DFT results

At the r2SCAN+rVV10 level, Ag1 Hg1 Se1 in C2/m shows a magnetization M of 0.0 μB per atom.

According to r²SCAN, Cu2 Hg1 Se2 Sn1 Te2 in Fmm2 has a magnetization M of 0.0 μB per atom.

According to r2SCAN+rVV10, C1 F2 Sc2 in P-3m1 has a magnetization M of 0.0 μB per atom.

According to GGA-PBEsol, In1 O4 W1 in P-1 has a magnetization M of 0.0 μB per atom.

At the r2SCANh level, Hf7 Lu1 N16 Sr8 in C2/m shows a magnetization M of 0.0 μB per atom.

According to r2SCAN+U+rVV10, Ba2VO4 in P21/c (remark: the magnetic order is undecided) has a magnetization M of 0.1 μB per atom.

At the B3LYP level, zinc-blende aluminium phosphide in F-43m shows a magnetization M of 0.0 μB per atom.

According to r²SCAN, GaAlO2 in Ima2 has a magnetization M of 0.0 μB per atom.

At the r²SCAN level, Cd2 Mg4 N1 in I4_1/amd shows a magnetization M of 0.0 μB per atom.

At the r2SCAN+rVV10 level, Mg2CdTeSe2 in Imm2 shows a magnetization M of 0.0 μB per atom.

At the HSE level, CTe8S7O32 in P1 shows a magnetization M of 0.0 μB per atom.

At the r²SCAN level, Bi1 O7 Y3 in Cmcm shows a magnetization M of 0.0 μB per atom.